At the r2SCAN+rVV10 level, tetragonal rhodium indium phosphide Rh2InP2 [#139] shows a formation energy per atom of -0.45 eV/atom. At the r2SCAN+rVV10 level, triclinic LiVO2(OH)2 (1-11) [#1] shows a surface energy γ of 0.49 J m-2.